* a-InGaZnO4 (cooling rate 270 K/ps), In atom (bonded to 5 O at 2.00 to 2.35 Å), defect-free, melt-quenched sample 3: HSE06 on r2SCAN geometries (remark: such values missed their lab check, which had only other elements; a learned potential made the glass; the sign means little, as η is near 1) QCC C_Q for In-115 307 MHz
* a-SiO2 with an OH site density of 4.1 sites/nm², reaction O-H* + SiH2I2 → O-SiHI2* + H2, 10 Pa gas pressure, 1.45 nm² cell: transition-state theory on rev-vdW-DF2//r2SCAN+rVV10 (remark: this method missed its lab check on sticking probabilities; one patch of a glass that a learned potential made; the slab has a lower form; with estimated vibrations) log10 of the rate constant from the adsorbed state in s⁻¹ at 250 °C -0.7
* *CH2C(O)CHCHC(CC)CC → *CH2C(O)CHCC(CC)CC + *H over Ru(10-11): optB88-vdW//rev-vdW-DF2 (remark: not checked against measurements) surface reaction energy ΔE, each adsorbate in its own cell 0.16 eV
* Br-terminated Si(100)-(2×1) (one Br per dimer atom), one impact of a neutral 15 eV Ar atom, incident along the normal, aimed at a point 0.1 Å from the middle of the widest gap between the top atoms, on a line that passes 1.90 Å from Si 1.2 Å below the top and 0.15 Å from Si 2.5 Å below the top, slab at 0 K, at the moment of the greatest force on the projectile: PBEsol on r2SCAN geometries (remark: not checked against measurements; one trajectory, not a mean) potential energy relative to the slab at rest and the projectile at infinity 8.30 eV